hexagonal GaN (P63mc) with Si substituting for 6.25% of the N atoms (2.7×10²¹ cm⁻³), periodic array of neutral dopants, at the undoped r2SCAN lattice, no spin-orbit coupling
functional: DFT (r2SCAN)
remark: not checked against measurements; the valence band edge is ill-defined
computed mean energy of the second-lowest minority-spin impurity band in the gap (above the valence band edge): 0.92 eV
computed bottom of the second-lowest minority-spin impurity band in the gap (above the valence band edge): 0.67 eV
computed top of the second-lowest minority-spin impurity band in the gap (above the valence band edge): 2.09 eV
filling of the second-lowest minority-spin impurity band in the gap: 84 %
share on Si of the second-lowest minority-spin impurity band in the gap: 23 %
neighbor-atom character around Si of the second-lowest in-gap impurity band in the minority-spin channel: 30 %